Simulation summary

formula & space group & case & functional & remark & result \\
\hline
PbBr2 & R-3m, #166 & - & GLLB-SC & doubtful & hole effective mass (harmonic mean over directions) 1.056 m_0 \\
MgZnO2 & Pmc21 & +1.6% uniaxial strain along [100], other dimensions held & PBEsol & - & hole effective mass (harmonic mean over directions) 1.019 m_0; elastic strain energy 1.743 meV per atom; uniaxial normal stress (compression negative) 3.154 GPa \\
orthorhombic SiSe2 & - & +0.75% (001) biaxial strain & rev-vdW-DF2 & - & hole effective mass (harmonic mean over directions) 1.265 m_0 \\
SnWO5 & Pmn21, #31 & - & RPBE & - & hole effective mass (harmonic mean over directions) 2.393 m_0 \\
Zn2SnGeO6 & C2/m & +1% uniaxial strain along [001] & r2SCAN & doubtful & hole effective mass (harmonic mean over directions) 1.444 m_0 \\
AgThCuS3 & Cmcm, #63 & - & r2SCAN & - & hole effective mass (harmonic mean over directions) 0.951 m_0 \\
ScSbSe2Te & R3m & - & LDA & - & hole effective mass (harmonic mean over directions) 0.684 m_0; shear modulus (VRH average) 23.44 GPa; isotropic Young's modulus in the Voigt–Reuss–Hill (VRH) scheme 58.70 GPa; single-crystal elastic constant C11 89.07 GPa; single-crystal elastic constant C12 29.63 GPa \\
Zr2N2O & P1, #1 & ε = -4.5% along [001], all other strain components zero & PBE & doubtful & hole effective mass (harmonic mean over directions) 0.946 m_0 \\
Na2GeO3 & Cmc21 & at 15 GPa & LDA & - & hole effective mass (harmonic mean over directions) 2.621 m_0 \\
ordered SnCd0.5Zn0.5O2 & Pm, #6 & - & PBEsol & - & hole effective mass (harmonic mean over directions) 1.717 m_0 \\
Mg2Pd3O8 & P63mc, #186 & strained +2.25% in shear between [1-100] and [0001] & r2SCAN+rVV10 & doubtful: the k-points may have missed a band edge, or a crossing of bands & hole effective mass (harmonic mean over directions) 4.219 m_0 \\
BaPbSr2Hf4O12 & I4/mmm & +1% biaxial strain in the (001) plane & PBE & doubtful & hole effective mass (harmonic mean over directions) 1.455 m_0 \\
HfZr2SiO8 & Pmmm, #47 & - & PBEsol & - & hole effective mass (harmonic mean over directions) 2.448 m_0 \\
Ge7Si3 & R3m & at 1 GPa & LDA & - & hole effective mass (harmonic mean over directions) 0.122 m_0 \\
BiTaBr8 & P2/m & - & LDA & doubtful & hole effective mass (harmonic mean over directions) 0.871 m_0 \\
ordered Hf0.25Ti0.75O2 & C2/m, #12 & strained +1.2% in shear between [001] and [010] & PBE & - & hole effective mass (harmonic mean over directions) 2.870 m_0; elastic strain energy 0.558 meV per atom; shear stress σ_s 1.337 GPa \\
ordered Ta1.5Nb0.5O5 & Pmm2, #25 & +1% (001) biaxial strain & PBE & - & hole effective mass (harmonic mean over directions) 1.871 m_0; elastic strain energy 2.559 meV per atom; average in-plane stress (tensile positive) 3.541 GPa \\
SnSi7C8 & R3m & - & GFN1-xTB (tight binding) & - & hole effective mass (harmonic mean over directions) 1.568 m_0 \\
InS & C2/m, #12 & +1% (001) biaxial strain & rev-vdW-DF2 & - & hole effective mass (harmonic mean over directions) 0.296 m_0 \\
SnPbSSe & - & sheet & LDA & - & hole effective mass (harmonic mean over directions) 0.187 m_0 \\
ordered AlP0.6As0.4 & R3m, #160 & - & PBE & - & hole effective mass (harmonic mean over directions) 0.344 m_0; shear modulus (VRH average) 43.98 GPa; isotropic Young's modulus in the Voigt–Reuss–Hill (VRH) scheme 110.6 GPa; single-crystal elastic constant C11 142.9 GPa; single-crystal elastic constant C12 47.11 GPa \\
La2YLuO6 & Pm, #6 & - & r2SCAN & - & hole effective mass (harmonic mean over directions) 1.832 m_0 \\
WMo3S3Se5 & P3m1 & - & LDA & doubtful: the gap is so narrow that the bands may be inverted & hole effective mass (harmonic mean over directions) 0.981 m_0 \\
Li2GeMoO6 & R-3, #148 & under 8 GPa & PBEsol & - & hole effective mass (harmonic mean over directions) 1.794 m_0 \\